Relaxed structures from a DFT study of WOF4 adsorbed on Si-terminated tetragonal WSi2(112) precovered with 14.5 Si per nm²

They can include metastable forms and reference structures, such as a clean host or a free molecule. Learned potentials proposed many of the starting structures, and made any amorphous part.

A slab (F4OSi78W25), relaxed in rev-vdW-DF2 with the first 48 atoms held:
108
Lattice="12.8777 0 0 -3.2607 9.6582 0 0 0 27.5" pbc="T T F"
Si 3.079 3.092 6
Si 9.518 3.092 6
Si -0.154 6.311 6
Si 6.285 6.311 6
Si 3.051 9.531 6
Si 9.49 9.531 6
Si 5.51 2.3 6.67
Si 11.949 2.3 6.67
Si 2.276 5.519 6.67
Si 8.715 5.519 6.67
Si -0.957 8.739 6.67
Si 5.482 8.739 6.67
W 1.479 1.485 7.322
W 7.918 1.485 7.322
W 4.685 4.705 7.322
W 11.124 4.705 7.322
W 1.451 7.924 7.322
W 7.89 7.924 7.322
Si 3.887 0.671 7.973
Si 10.326 0.671 7.973
Si 0.654 3.89 7.973
Si 7.093 3.89 7.973
Si 3.86 7.109 7.973
Si 10.299 7.109 7.973
Si 3.085 3.098 8.643
Si 9.524 3.098 8.643
Si -0.148 6.317 8.643
Si 6.29 6.317 8.643
Si 3.057 9.537 8.643
Si 9.496 9.537 8.643
W 5.493 2.283 9.294
W 11.932 2.283 9.294
W 2.26 5.503 9.294
W 8.699 5.503 9.294
W -0.973 8.722 9.294
W 5.465 8.722 9.294
Si 1.462 1.468 9.946
Si 7.901 1.468 9.946
Si 4.668 4.688 9.946
Si 11.107 4.688 9.946
Si 1.435 7.907 9.946
Si 7.874 7.907 9.946
Si 3.893 0.676 10.616
Si 10.332 0.676 10.616
Si 0.66 3.896 10.616
Si 7.099 3.896 10.616
Si 3.866 7.115 10.616
Si 10.304 7.115 10.616
W 3.085 3.093 11.333
W 9.518 3.091 11.272
W -0.17 6.319 11.287
W 6.29 6.317 11.331
W 3.049 9.518 11.283
W 9.492 9.533 11.253
Si 5.502 2.265 11.881
Si 11.922 2.287 11.91
Si 2.257 5.497 11.935
Si 8.708 5.514 11.89
Si -1.008 8.724 11.917
Si 5.47 8.717 11.909
Si 7.941 8.007 12.549
Si 1.452 1.466 12.623
Si 4.664 4.692 12.648
Si 7.928 1.46 12.661
Si 11.1 4.7 12.659
Si 1.42 7.937 12.67
W 3.903 0.693 13.229
W 10.351 0.696 13.245
W 0.638 3.917 13.232
W 7.119 3.865 13.178
W 3.842 7.127 13.271
W 10.289 7.124 13.318
Si -0.24 6.332 13.842
Si 9.537 3.117 13.86
Si 6.285 6.204 13.926
Si 3.027 9.538 13.884
Si 2.956 2.981 13.981
Si -0.493 1.839 14.416
Si 5.44 2.48 14.465
Si 8.684 5.468 14.461
Si 5.385 9.017 14.481
Si -1.239 9.083 14.515
Si 1.978 5.913 14.56
Si 8.609 8.629 14.862
Si -0.611 4.066 15.618
Si 4.671 6.096 15.678
Si 4.594 0.378 15.781
Si 9.553 1.473 15.803
Si 7.641 3.206 15.776
Si 10.751 6.003 15.774
Si 3.273 8.079 16.04
Si 3.862 3.866 16.061
Si 7.039 7.175 16.097
Si 0.129 0.52 16.301
Si 1.583 4.553 16.574
Si -0.681 7.573 16.82
Si 2.37 0.172 16.935
Si 5.551 2.343 16.924
Si 8.511 5.331 16.855
Si 5.422 8.953 16.882
Si 11.51 2.252 17.037
Si 1.525 6.812 17.076
F -1.674 5.357 18.914
F 9.548 7.318 19.224
F 9.342 3.67 19.576
W 9.529 5.522 19.774
F 7.675 5.652 19.966
O 10.028 5.653 21.389

A slab (F4OSi78W25), relaxed in rev-vdW-DF2 with the first 48 atoms held:
108
Lattice="12.8777 0 0 -3.2607 9.6582 0 0 0 27.5" pbc="T T F"
Si 3.079 3.092 6
Si 9.518 3.092 6
Si -0.154 6.311 6
Si 6.285 6.311 6
Si 3.051 9.531 6
Si 9.49 9.531 6
Si 5.51 2.3 6.67
Si 11.949 2.3 6.67
Si 2.276 5.519 6.67
Si 8.715 5.519 6.67
Si -0.957 8.739 6.67
Si 5.482 8.739 6.67
W 1.479 1.485 7.322
W 7.918 1.485 7.322
W 4.685 4.705 7.322
W 11.124 4.705 7.322
W 1.451 7.924 7.322
W 7.89 7.924 7.322
Si 3.887 0.671 7.973
Si 10.326 0.671 7.973
Si 0.654 3.89 7.973
Si 7.093 3.89 7.973
Si 3.86 7.109 7.973
Si 10.299 7.109 7.973
Si 3.085 3.098 8.643
Si 9.524 3.098 8.643
Si -0.148 6.317 8.643
Si 6.29 6.317 8.643
Si 3.057 9.537 8.643
Si 9.496 9.537 8.643
W 5.493 2.283 9.294
W 11.932 2.283 9.294
W 2.26 5.503 9.294
W 8.699 5.503 9.294
W -0.973 8.722 9.294
W 5.465 8.722 9.294
Si 1.462 1.468 9.946
Si 7.901 1.468 9.946
Si 4.668 4.688 9.946
Si 11.107 4.688 9.946
Si 1.435 7.907 9.946
Si 7.874 7.907 9.946
Si 3.893 0.676 10.616
Si 10.332 0.676 10.616
Si 0.66 3.896 10.616
Si 7.099 3.896 10.616
Si 3.866 7.115 10.616
Si 10.304 7.115 10.616
W 9.486 9.533 11.236
W 3.086 3.092 11.327
W 9.516 3.085 11.257
W -0.158 6.324 11.276
W 6.282 6.317 11.334
W 3.044 9.514 11.304
Si 5.51 2.257 11.897
Si 11.924 2.28 11.912
Si 2.261 5.5 11.918
Si 8.714 5.509 11.892
Si -1.03 8.748 11.933
Si 5.469 8.713 11.922
Si 1.439 1.468 12.592
Si 4.695 4.71 12.63
Si 11.1 4.681 12.648
Si 7.953 7.998 12.568
Si 7.923 1.458 12.685
Si 1.426 7.93 12.677
W 10.358 0.704 13.23
W 0.649 3.914 13.198
W 7.139 3.871 13.188
W 10.32 7.099 13.25
W 3.868 0.706 13.255
W 3.84 7.115 13.318
Si 9.558 3.117 13.848
Si -0.212 6.251 13.815
Si 6.347 6.228 13.945
Si 3.009 9.513 13.939
Si 2.968 3.065 13.974
Si -0.512 1.854 14.452
Si 5.436 2.57 14.487
Si 8.753 5.487 14.489
Si -0.853 8.584 14.529
Si 5.384 9.056 14.488
Si 2.047 5.736 14.579
Si 8.827 8.749 14.775
Si 2.683 1.246 15.607
Si -0.49 4.118 15.652
Si 4.785 5.988 15.699
Si 9.666 1.468 15.803
Si 7.771 3.292 15.796
Si -2.028 6.102 15.854
Si 4.924 0.434 15.994
Si 7.216 7.251 16.037
Si 3.475 7.913 16.074
Si 3.811 3.829 16.169
Si 0.44 0.579 16.256
Si 1.592 4.665 16.817
Si 1.399 6.951 16.777
Si 8.655 5.4 16.911
Si -0.768 8.001 16.862
Si 5.554 8.951 16.888
Si 11.687 2.228 17
Si 5.689 2.501 16.959
F 2.463 1.111 18.831
F 1.131 9.084 19.232
F -2.549 8.958 19.515
W -0.695 9.106 19.708
F -0.595 7.249 19.93
O -0.579 9.617 21.323

A slab (F4OSi78W25), relaxed in rev-vdW-DF2 with the first 48 atoms held:
108
Lattice="12.8777 0 0 -3.2607 9.6582 0 0 0 27.5" pbc="T T F"
Si 3.079 3.092 6
Si 9.518 3.092 6
Si -0.154 6.311 6
Si 6.285 6.311 6
Si 3.051 9.531 6
Si 9.49 9.531 6
Si 5.51 2.3 6.67
Si 11.949 2.3 6.67
Si 2.276 5.519 6.67
Si 8.715 5.519 6.67
Si -0.957 8.739 6.67
Si 5.482 8.739 6.67
W 1.479 1.485 7.322
W 7.918 1.485 7.322
W 4.685 4.705 7.322
W 11.124 4.705 7.322
W 1.451 7.924 7.322
W 7.89 7.924 7.322
Si 3.887 0.671 7.973
Si 10.326 0.671 7.973
Si 0.654 3.89 7.973
Si 7.093 3.89 7.973
Si 3.86 7.109 7.973
Si 10.299 7.109 7.973
Si 3.085 3.098 8.643
Si 9.524 3.098 8.643
Si -0.148 6.317 8.643
Si 6.29 6.317 8.643
Si 3.057 9.537 8.643
Si 9.496 9.537 8.643
W 5.493 2.283 9.294
W 11.932 2.283 9.294
W 2.26 5.503 9.294
W 8.699 5.503 9.294
W -0.973 8.722 9.294
W 5.465 8.722 9.294
Si 1.462 1.468 9.946
Si 7.901 1.468 9.946
Si 4.668 4.688 9.946
Si 11.107 4.688 9.946
Si 1.435 7.907 9.946
Si 7.874 7.907 9.946
Si 3.893 0.676 10.616
Si 10.332 0.676 10.616
Si 0.66 3.896 10.616
Si 7.099 3.896 10.616
Si 3.866 7.115 10.616
Si 10.304 7.115 10.616
W 3.085 3.093 11.333
W 9.518 3.091 11.272
W -0.17 6.319 11.287
W 6.29 6.317 11.331
W 3.049 9.518 11.283
W 9.492 9.532 11.253
Si 5.502 2.265 11.881
Si 11.922 2.287 11.91
Si 2.257 5.497 11.935
Si 8.708 5.513 11.889
Si -1.008 8.724 11.917
Si 5.47 8.717 11.909
Si 7.941 8.006 12.549
Si 1.452 1.466 12.623
Si 4.665 4.693 12.648
Si 7.929 1.46 12.66
Si 11.101 4.7 12.659
Si 1.421 7.937 12.671
W 3.903 0.692 13.23
W 10.352 0.696 13.245
W 0.638 3.916 13.232
W 7.119 3.865 13.177
W 3.842 7.127 13.272
W 10.289 7.123 13.318
Si -0.24 6.332 13.842
Si 9.537 3.116 13.86
Si 6.286 6.203 13.927
Si 3.027 9.538 13.884
Si 2.956 2.981 13.981
Si -0.493 1.838 14.415
Si 5.44 2.48 14.465
Si 8.685 5.466 14.46
Si 5.386 9.016 14.482
Si -1.24 9.083 14.515
Si 1.979 5.912 14.559
Si 8.609 8.627 14.861
Si -0.61 4.066 15.618
Si 4.672 6.096 15.678
Si 4.596 0.378 15.781
Si 9.554 1.473 15.804
Si 7.642 3.206 15.776
Si 10.751 6.003 15.774
Si 3.274 8.079 16.04
Si 3.863 3.866 16.06
Si 7.038 7.175 16.099
Si 0.131 0.518 16.299
Si 1.583 4.552 16.574
Si -0.682 7.572 16.824
Si 2.372 0.172 16.934
Si 5.552 2.342 16.925
Si 8.51 5.332 16.853
Si 5.422 8.955 16.882
Si 11.513 2.249 17.034
Si 1.525 6.811 17.074
F -1.659 5.274 18.881
F 9.569 7.223 19.29
F 9.36 3.564 19.486
W 9.552 5.406 19.763
F 7.7 5.529 19.981
O 10.067 5.465 21.377

A slab (F4OSi78W25), relaxed in rev-vdW-DF2 with the first 48 atoms held:
108
Lattice="12.8777 0 0 -3.2607 9.6582 0 0 0 27.5" pbc="T T F"
Si 3.079 3.092 6
Si 9.518 3.092 6
Si -0.154 6.311 6
Si 6.285 6.311 6
Si 3.051 9.531 6
Si 9.49 9.531 6
Si 5.51 2.3 6.67
Si 11.949 2.3 6.67
Si 2.276 5.519 6.67
Si 8.715 5.519 6.67
Si -0.957 8.739 6.67
Si 5.482 8.739 6.67
W 1.479 1.485 7.322
W 7.918 1.485 7.322
W 4.685 4.705 7.322
W 11.124 4.705 7.322
W 1.451 7.924 7.322
W 7.89 7.924 7.322
Si 3.887 0.671 7.973
Si 10.326 0.671 7.973
Si 0.654 3.89 7.973
Si 7.093 3.89 7.973
Si 3.86 7.109 7.973
Si 10.299 7.109 7.973
Si 3.085 3.098 8.643
Si 9.524 3.098 8.643
Si -0.148 6.317 8.643
Si 6.29 6.317 8.643
Si 3.057 9.537 8.643
Si 9.496 9.537 8.643
W 5.493 2.283 9.294
W 11.932 2.283 9.294
W 2.26 5.503 9.294
W 8.699 5.503 9.294
W -0.973 8.722 9.294
W 5.465 8.722 9.294
Si 1.462 1.468 9.946
Si 7.901 1.468 9.946
Si 4.668 4.688 9.946
Si 11.107 4.688 9.946
Si 1.435 7.907 9.946
Si 7.874 7.907 9.946
Si 3.893 0.676 10.616
Si 10.332 0.676 10.616
Si 0.66 3.896 10.616
Si 7.099 3.896 10.616
Si 3.866 7.115 10.616
Si 10.304 7.115 10.616
W 9.488 9.533 11.241
W 3.084 3.093 11.332
W 9.516 3.084 11.26
W -0.157 6.321 11.273
W 6.281 6.317 11.335
W 3.045 9.515 11.306
Si 5.512 2.258 11.898
Si 11.921 2.284 11.908
Si 2.259 5.501 11.918
Si 8.714 5.508 11.892
Si -1.029 8.745 11.935
Si 5.47 8.714 11.922
Si 1.45 1.459 12.586
Si 4.696 4.711 12.627
Si 11.099 4.681 12.648
Si 7.953 7.993 12.567
Si 7.927 1.461 12.685
Si 1.423 7.931 12.68
W 10.365 0.7 13.236
W 0.648 3.913 13.201
W 7.142 3.873 13.191
W 10.32 7.096 13.245
W 3.873 0.709 13.254
W 3.834 7.116 13.318
Si -0.205 6.255 13.81
Si 9.564 3.118 13.852
Si 6.335 6.227 13.947
Si 3.015 9.518 13.935
Si 2.975 3.076 13.98
Si -0.462 1.816 14.417
Si 5.436 2.58 14.49
Si 8.741 5.502 14.489
Si -0.818 8.556 14.532
Si 5.385 9.049 14.49
Si 2.064 5.716 14.584
Si 8.829 8.738 14.78
Si 2.685 1.246 15.596
Si -0.476 4.112 15.628
Si 4.773 6.01 15.712
Si 9.64 1.46 15.803
Si 7.776 3.298 15.802
Si -2.037 6.08 15.845
Si 4.934 0.454 15.982
Si 7.196 7.243 16.045
Si 3.428 7.93 16.068
Si 3.806 3.847 16.181
Si 0.486 0.503 16.297
Si 1.585 4.707 16.816
Si 1.322 6.995 16.774
Si 11.697 2.179 16.905
Si 8.651 5.396 16.912
Si -0.87 8.029 16.886
Si 5.526 8.951 16.89
Si 5.696 2.515 16.958
F -1.17 4.84 18.828
F 0.658 3.105 19.424
F 9.852 3.103 19.393
W 11.687 3.199 19.762
F 11.688 1.352 20.04
O -1.203 3.766 21.363

A slab (F4OSi78W25), relaxed in rev-vdW-DF2 with the first 48 atoms held:
108
Lattice="12.8777 0 0 -3.2607 9.6582 0 0 0 27.5" pbc="T T F"
Si 3.079 3.092 6
Si 9.518 3.092 6
Si -0.154 6.311 6
Si 6.285 6.311 6
Si 3.051 9.531 6
Si 9.49 9.531 6
Si 5.51 2.3 6.67
Si 11.949 2.3 6.67
Si 2.276 5.519 6.67
Si 8.715 5.519 6.67
Si -0.957 8.739 6.67
Si 5.482 8.739 6.67
W 1.479 1.485 7.322
W 7.918 1.485 7.322
W 4.685 4.705 7.322
W 11.124 4.705 7.322
W 1.451 7.924 7.322
W 7.89 7.924 7.322
Si 3.887 0.671 7.973
Si 10.326 0.671 7.973
Si 0.654 3.89 7.973
Si 7.093 3.89 7.973
Si 3.86 7.109 7.973
Si 10.299 7.109 7.973
Si 3.085 3.098 8.643
Si 9.524 3.098 8.643
Si -0.148 6.317 8.643
Si 6.29 6.317 8.643
Si 3.057 9.537 8.643
Si 9.496 9.537 8.643
W 5.493 2.283 9.294
W 11.932 2.283 9.294
W 2.26 5.503 9.294
W 8.699 5.503 9.294
W -0.973 8.722 9.294
W 5.465 8.722 9.294
Si 1.462 1.468 9.946
Si 7.901 1.468 9.946
Si 4.668 4.688 9.946
Si 11.107 4.688 9.946
Si 1.435 7.907 9.946
Si 7.874 7.907 9.946
Si 3.893 0.676 10.616
Si 10.332 0.676 10.616
Si 0.66 3.896 10.616
Si 7.099 3.896 10.616
Si 3.866 7.115 10.616
Si 10.304 7.115 10.616
W 3.085 3.095 11.338
W 9.518 3.091 11.271
W -0.171 6.319 11.287
W 6.291 6.314 11.326
W 3.049 9.516 11.285
W 9.492 9.533 11.254
Si 5.503 2.265 11.871
Si 11.921 2.289 11.909
Si 2.257 5.499 11.933
Si 8.711 5.513 11.898
Si -1.012 8.722 11.92
Si 5.471 8.716 11.906
Si 1.451 1.466 12.623
Si 4.665 4.695 12.645
Si 7.943 8.003 12.55
Si 7.932 1.458 12.66
Si 11.097 4.703 12.667
Si 1.422 7.935 12.669
W 3.903 0.69 13.229
W 10.353 0.696 13.244
W 0.639 3.919 13.233
W 7.121 3.864 13.178
W 3.845 7.128 13.272
W 10.288 7.124 13.327
Si -0.244 6.332 13.844
Si 9.539 3.12 13.86
Si 6.286 6.204 13.916
Si 3.036 9.536 13.887
Si 2.956 2.979 13.989
Si -0.497 1.847 14.415
Si 5.466 2.442 14.427
Si 8.659 5.476 14.495
Si 5.408 8.997 14.479
Si -1.231 9.076 14.525
Si 1.976 5.91 14.56
Si 8.617 8.631 14.863
Si -0.609 4.074 15.618
Si 4.679 6.097 15.675
Si 4.571 0.364 15.766
Si 9.555 1.473 15.799
Si 7.661 3.225 15.778
Si 10.738 5.999 15.807
Si 3.846 3.879 16.048
Si 3.292 8.083 16.049
Si 7.057 7.159 16.096
Si 0.128 0.532 16.302
Si 1.579 4.561 16.59
Si -0.674 7.59 16.812
Si 2.364 0.189 16.949
Si 5.55 2.357 16.861
Si 8.543 5.337 16.912
Si 5.439 8.955 16.879
Si 11.503 2.26 17.034
Si 1.528 6.825 17.056
F 2.11 9.536 19.034
F 7.423 1.444 19.361
F 3.775 1.85 19.552
W 5.612 1.573 19.825
F 5.818 3.429 19.916
O 5.649 1.151 21.467
